DFT results

orthorhombic La2Pd2ZnHgGa4 (C222) / DFT-LDA (remark: doubtful: it includes the strain energy of another functional's geometry) / energy relative to the composition-weighted average of LaPdZnGa2 and LaPdHgGa2 in their I-4m2 forms: -5.078 meV per atom